Calculated properties

ThPd₂Ge₂ (#139) | r2SCAN | average Bader charge of Th: 1.88 e | average Bader charge of Pd: -0.65 e | average Bader charge of Ge: -0.29 e
GeOF₂ (#12) | r2SCAN+rVV10 | average Bader charge of Ge: 2.62 e | average Bader charge of O: -1.20 e | average Bader charge of F: -0.71 e
CeVO4Cl (C2/m) | r2SCAN | average Bader charge of Ce: 2.45 e | average Bader charge of V: 2.29 e | average Bader charge of O: -1.04 e | average Bader charge of Cl: -0.60 e
AgCuSe₃ (#15) | r2SCAN | average Bader charge of Ag: 0.40 e | average Bader charge of Cu: 0.44 e | average Bader charge of Se: -0.28 e
Li₂PtP₂ (#127) | r2SCAN | average Bader charge of Li: 0.88 e | average Bader charge of Pt: -0.59 e | average Bader charge of P: -0.59 e
Ni₆GaSb (#123) | r2SCAN | average Bader charge of Ni: -0.14 e | average Bader charge of Ga: 0.45 e | average Bader charge of Sb: 0.38 e
CsBi₃S₅ (#62) | r2SCAN+rVV10 | average Bader charge of Cs: 0.82 e | average Bader charge of Bi: 1.35 e | average Bader charge of S: -0.98 e
Cs₃Pb₂CuCl₉ (#12) | r2SCAN+U+rVV10 | average Bader charge of Cs: 0.89 e | average Bader charge of Pb: 1.32 e | average Bader charge of Cu: 1.01 e | average Bader charge of Cl: -0.70 e
Sr₆Rh₂Ag (#162) | r2SCAN | average Bader charge of Sr: 1.12 e | average Bader charge of Rh: -2.35 e | average Bader charge of Ag: -2.00 e
Sr₂Pd₄In₃Sn (#115) | r2SCAN | average Bader charge of Sr: 1.43 e | average Bader charge of Pd: -0.93 e | average Bader charge of In: 0.26 e | average Bader charge of Sn: 0.09 e
MnFe₅Al₆ (#65) | r2SCAN | average Bader charge of Mn: -0.48 e | average Bader charge of Fe: -0.91 e | average Bader charge of Al: 0.84 e
Sc3Hf4TaN8 (R-3m) | r2SCAN | average Bader charge of Sc: 1.76 e | average Bader charge of Hf: 2.12 e | average Bader charge of Ta: 1.92 e | average Bader charge of N: -1.96 e